Task: estimate the r²SCAN-D4//ωB97X-D3(BJ) result for the gas-phase dissociation SiMe2I2 → SiMeI2 + CH3 (remark: not checked against measurements).
Answer: dissociation energy at 0 K 3.44 eV

Q: What does r²SCAN-D4//ωB97X-D3(BJ) give for the gas-phase dissociative ionization e⁻ + SiH2(NHtBu) → SiH(NHtBu)⁺ + H + 2 e⁻ (remark: not checked against measurements)?
A: The thermochemical threshold at 0 K is 10.01 eV.

Task: estimate the HSE06 on r²SCAN geometries result for an O atom (neighbours Ga at 1.83 Å (which has 3 O), Ga at 1.88 Å (5 O), Ga at 1.98 Å (5 O); 2.91 Å from the defect) at an O vacancy (charge +1; the missing O was bonded to 3 Ga; nearest metals Ga at 1.9 Å, Ga at 2.2 Å, Ga at 2.6 Å, Ga at 2.7 Å and Ga at 2.9 Å) in amorphous Ga2O3 (remark: not checked against measurements; a learned potential made the glass; this form is never the stable one in HSE06).
Answer: A_iso(¹⁷O) -38.9 MHz, ¹⁷O hyperfine coupling A_xx (smallest-magnitude principal value) -25.9 MHz, intermediate-magnitude principal value of the ¹⁷O hyperfine tensor -26.2 MHz and largest-magnitude ¹⁷O A-tensor principal component -64.5 MHz

Task: estimate the r²SCAN+rVV10 result for the band of the O-H stretch of hydrogen-bonded OH bonded to Si (one mode per cell) at the reacting site after the step Mo(CO)6 → Mo(CO)5* + CO on α-cristobalite SiO₂(101) surface with 4.9 single silanol groups per nm² (lateral cell size 1.6 nm²) (remark: the product may have lower forms).
Answer: mean bond length ⟨r⟩ of the stretching bonds 0.966 Å, axial component of the bond's Cartesian interatomic force constant 47.0 eV/Å² and d(H···O) 1.93 Å

Q: What does transition-state theory on rev-vdW-DF2//r²SCAN+rVV10 give for tricarbonyl(trimethylenemethane)ruthenium adsorbed on bare TiN(100) slab (1.16 nm² supercell, gas pressure 10 Pa) (remark: not checked against measurements)?
A: The log10 of the equilibrium fractional coverage of the molecular (non-dissociated) precursor state at 250 °C, ignoring its reactions is -5.7.

Task: estimate the HSE06 (relaxed in HSE06) result for F on O's site in amorphous In-Ga-Zn oxide (In:Ga:Zn = 3:2:1) (Fermi level at the conduction band minimum, against ½F2 and ½O2) (remark: a learned potential made the glass; not checked against measurements; some of its traps are shallow in r2SCAN, and may ionise in a larger cell).
Answer: standard deviation of the defect formation energy across sites (q = -1) 0.58 eV

Task: estimate the one-shot HSE06 on r²SCAN+rVV10 orbitals and geometries result for a free-standing HfO₂ slab (parent phase: non-polar orthorhombic Pbcn, orientation: (110), cation layers: 2) (pristine surface, indexed using lattice parameters 4.9, 5.7 and 5.2 Å) (remark: not checked against measurements; the k-mesh can miss a band edge).
Answer: average bulk-based EA of the two surfaces 1.28 eV

Task: estimate the CCSD(T)//PBE0-D3(BJ) result for the gas-phase reaction Si(nPr)Cl3 + HF → SiFCl3 + C3H8.
Answer: reaction enthalpy at 298 K -118.9 kJ mol⁻¹